Simulation summary

formula, system, theory, H-Si distance at the transition state (a bond that the reaction forms) [Å], Si-Si distance at the transition state (a bond that the reaction forms) [Å], Si-H distance at the transition state (a bond that the reaction breaks) [Å], Si-Si distance at the transition state (a bond that the reaction breaks) [Å], lower bound on the transition state's imaginary frequency [cm-1], zero-point correction to the transition-state energy (relative to the separated reactants) [eV]
"Si(110), with one H on each top Si atom", "reaction Si-H* + Si2H6 → Si-SiH3* + SiH4, 1.25 nm² cell", r²SCAN+rVV10, 1.92, 2.53, 1.88, 2.45, 804, -0.02